compound, space group, system, method, result
SnHgLu, #216, -, SevenNet-0 (machine-learned potential), softest optical mode frequency at q = 0 (negative if unstable) 95.27 cm⁻¹
Hg3Se2Te, #164, on the lattice of Pb3Se2Te, DFT-r2SCAN, average distance from each atom to its closest neighbor 3.106 Å; average Hg-site bond length (6 nearest neighbors) 3.150 Å